Ir (#225), decohesion at a (100) layer of interstitial hydrogen atoms, 2 H per primitive in-plane unit cell (planar density 27.08 × 10¹⁴ cm⁻²), electrically neutral cell, fracture plane between layers originally 1.92 Å apart
functional: r2SCAN+rVV10 on r2SCAN geometries
remark: not checked against measurements; the guests by themselves already part the crystal
rigid ΔW_sep per H atom (doped minus pure crystal): -1.63 eV
σ_max of the rigid traction–separation curve (estimated at the r²SCAN peak position): 2.43 GPa
relative change in cohesive strength vs. the pure crystal (estimated at the r2SCAN peak-stress separation): -95.2 %